Calculations on ZnPb4Se2Te3 (C2/m) (on the lattice of ZnHg4Se2Te3) with r2SCAN yield a mean distance to the nearest neighbour of 2.830 Å and a mean distance from the Pb site to its 6 nearest neighbours of 3.040 Å.
With HSE06, we obtain for delafossite copper indium oxide (No. 166) ([1-100], [11-20] shear strain component = +3%) a mean distance to the nearest neighbour of 1.920 Å, a shortest distance from Cu to its first shell of neighbours of 1.838 Å and a longest distance from Cu to its first shell of neighbours of 1.838 Å.
With PBEsol, we obtain for Gd2MoO2 (I4/mmm) (+2% uniaxial strain along [001], other dimensions held) a mean distance to the nearest neighbour of 2.491 Å, a shortest distance from O to its first shell of neighbours of 2.253 Å and a longest distance from O to its first shell of neighbours of 2.253 Å.
Calculations on LuInSe2 (No. 160) (at the lattice parameters of ScInSe2) with r2SCAN yield a mean distance to the nearest neighbour of 2.875 Å and a mean distance from the Lu site to its 6 nearest neighbours of 2.774 Å.